Calculated properties

## bare (100) face of TiN, (ethylcyclopentadienyl)(pyrrolyl)ruthenium adsorbed on a full inhibitor layer of acetylacetone (enol) (bound by Hacac → C5H7O2* + ½ H2; 3.4 per nm²), less one molecule per cell,, A = 1.78 nm², P = 10 Pa
transition-state theory on rev-vdW-DF2//r2SCAN+rVV10 results
remark: not checked against measurements; with estimated vibrations
log10(θ) at adsorption-desorption equilibrium for the intact molecule, 250 °C, reactions ignored: -9.3

## amorphous HfO2 with 6.7 OH per nm², reaction [C6H6N]* + LaCp3 → C5H5* + [C6H6N]La(C5H5)2 (LaCp3 = tris(cyclopentadienyl)lanthanum) at a full inhibitor layer of aniline (bound by aniline + OH* → C6H6N* + H2O; 4.2 per nm²), 1.19 nm² cell, gas at 10 Pa
transition-state theory on HSE06-D3(BJ)//r2SCAN+rVV10 results
remark: not checked against measurements; from a constrained structure, not a true saddle; one patch of a glass that a learned potential made; the constraint may raise the top; with estimated vibrations
Arrhenius activation energy for reaction from the adsorbed state (250 °C): 2.33 eV
log10 of the first-order rate constant for reaction of the adsorbed species, in s⁻¹, at 250 °C: -10.9
lg(k_rev/s⁻¹), T = 250 °C: 2.2
base-10 logarithm of the reactive sticking coefficient, 250 °C: -20.6

## bare W(110), reaction [C6H6N]* + ZrCl4 → Cl* + [C6H6N]ZrCl3* at a full inhibitor layer of aniline (bound by aniline → C6H6N* + ½ H2; 2.7 per nm²), 1.48 nm² cell, gas at 10 Pa
transition-state theory on optB88-vdW//r2SCAN+rVV10 results
remark: not checked against measurements; from a constrained structure, not a true saddle; with estimated vibrations
log10 of the first-order rate constant for reaction of the adsorbed species, in s⁻¹, at 250 °C: 12.2

## SiO2(101) in the α-cristobalite phase functionalized with Si-H groups at 4.9 nm⁻², reaction Si-H* + Hf(NEtMe)4 → Si-Hf(NEtMe)3* + HNEtMe (Hf(NEtMe)4 = tetrakis(ethylmethylamido)hafnium), A = 1.63 nm², P = 10 Pa
transition-state theory on optB88-vdW//r2SCAN+rVV10 results
remark: r2SCAN+rVV10 missed its lab check on sticking probabilities; with estimated vibrations
log10 of the net turnover frequency in s⁻¹ at 150 °C, neglecting competing reactions: -10.8
log10 of the net turnover frequency in s⁻¹ at 250 °C, neglecting competing reactions: -9.9
log10 of the net turnover frequency in s⁻¹ at 350 °C, neglecting competing reactions: -9.3
log10 of the net turnover frequency in s⁻¹ at 450 °C, neglecting competing reactions: -8.8

## clean (111) facet of Cu, (cyclopentadienyl)tris(dimethylamido)hafnium adsorbed on a full inhibitor layer of butyltrihydroxysilane (bound by Si(nBu)(OH)3 → SiC4H11O3* + ½ H2; 5.4 per nm²), 1.48 nm² surface unit cell
transition-state theory on optB88-vdW//r2SCAN+rVV10 results
remark: not checked against measurements; the reference layer relaxed to a lower form; with estimated vibrations
log10 of the rate constant for non-dissociative desorption in s⁻¹ at 150 °C: 11.5
log10 of the rate constant for non-dissociative desorption in s⁻¹ at 250 °C: 12.9

## clean (0001) facet of Ru, reaction RuO4 → RuO3* + O* at a full inhibitor layer of 3-hexyne (bound by hexyne → C6H9* + ½ H2; 3.2 per nm²), A = 1.57 nm², P = 10 Pa
transition-state theory on r2SCAN+rVV10 results
remark: not checked against measurements; from a constrained structure, not a true saddle; the adsorbed precursor is ionized, so this holds only at about one per cell; the top may be a constrained point on the way into the layer; with estimated vibrations
Arrhenius activation energy for reaction from the adsorbed state (250 °C): 0.02 eV
log10(A / s⁻¹) for the reaction from the adsorbed state at 250 °C: 11.2